Q: What does PBEsol give for PdGa3 (Cmcm)?
A: The lowest optical phonon at the zone centre (negative if imaginary) is 62.83 cm⁻¹.

Task: estimate the PBEsol result for Zr4CoPt (I422).
Answer: lowest optical phonon at the zone centre (negative if imaginary) 90.12 cm⁻¹

Q: What does PBEsol give for CaY2Pd (P4/mmm)?
A: The lowest optical phonon at the zone centre (negative if imaginary) is 76.34 cm⁻¹.

Task: estimate the PBEsol result for Al2B2P3Sb (R3m).
Answer: lowest optical phonon at the zone centre (negative if imaginary) 74.77 cm⁻¹

Q: What does PBEsol give for Mg2B (P-3m1)?
A: The lowest optical phonon at the zone centre (negative if imaginary) is 75.88 cm⁻¹.

Task: estimate the PBEsol result for HfTiInN (P-3m1).
Answer: lowest optical phonon at the zone centre (negative if imaginary) 62.61 cm⁻¹

Q: What does MACE-MPA-0 (machine-learned potential) give for HfPtNiIn (F-43m)?
A: The lowest optical phonon at the zone centre (negative if imaginary) is 57.48 cm⁻¹.

Q: What does SevenNet-0 (machine-learned potential) give for WMo2Si6 (Fmmm)?
A: The lowest optical phonon at the zone centre (negative if imaginary) is 87.13 cm⁻¹.

Q: What does PBEsol give for Ta4Nb3 (R-3m)?
A: The lowest optical phonon at the zone centre (negative if imaginary) is 79.93 cm⁻¹.

Q: What does PBEsol give for WCo5Al4 (P4/mmm)?
A: The lowest optical phonon at the zone centre (negative if imaginary) is 86.82 cm⁻¹.

Task: estimate the PET-OMat-S+D3(BJ) (machine-learned potential) result for Ga4NAs2Sb (I-42m).
Answer: lowest optical phonon at the zone centre (negative if imaginary) 78.11 cm⁻¹

Task: estimate the PBEsol result for La4Au2Ag3 (P-3m1).
Answer: lowest optical phonon at the zone centre (negative if imaginary) 40.57 cm⁻¹